Computed values

With r2SCAN, we obtain for a neutral Cu vacancy in Pt8PdCu2 (P-1) (33-atom cell) a density of states within about 0.4 eV of the Fermi level of 1.135 states/eV per atom. With r2SCAN+SOC, we obtain for C4NbTa2W (P4mm, tetragonal) a density of states within about 0.2 eV of the Fermi level of 0.346 states/eV per atom. Calculations on the (100) surface of In5PAs2Sb2 (I-4m2) (8.8 Å film) with PBEsol yield a surface energy of 0.48 J/m2. Calculations on Ca2Pb4Se3Te3 (Pmmm, orthorhombic) with r2SCAN-L yield a median energy of the optical transitions of 3.127 eV. Calculations on Br6CdRbSb (P312, trigonal) with PET-OMat-S (machine-learned potential) yield a shear modulus (Hill average) of 4.07 GPa, a Young's modulus (Hill average) of 10.85 GPa, an elastic constant C11 of 22.66 GPa, an elastic constant C12 of 12.45 GPa, an elastic constant C13 of 7.55 GPa and an elastic constant C33 of 9.78 GPa. Calculations on the (1 0 0) face of HgSeTeZn (Pmn21, orthorhombic) (slab thickness = 4.3 Å) with HSE06 yield an ionization energy of 5.97 eV. Calculations on Hf3Zr3S2Se10 (Cm) with r2SCAN+D3(BJ) yield a volume of 24.9 Å³/atom. Calculations on the (1 1 0) face of Co2MgNb (Fm-3m, cubic) (slab thickness = 8.4 Å) with r2SCAN yield a surface energy of 2.12 J/m2. With LDA, we obtain for a sheet of HfSn4S9Se (Cm) (2 layers) an ionization energy of 6.17 eV. With HSE06, we obtain for a (10-10)-oriented film of In2La6Sb (slab thickness of about 8 Å, surface indexed in the ordered cell) a calculated band gap of 0.00 eV. With PBEsol, we obtain for Co3Cu (P4/mmm) (remark: without LO-TO splitting) a top optical phonon of 269 cm-1. With BEEF-vdW, we obtain for Cd substituting for Mg in Ca2Cu4Mg (I4/mcm, tetragonal) (1/4 substitution) a substitution energy of 0.09 eV.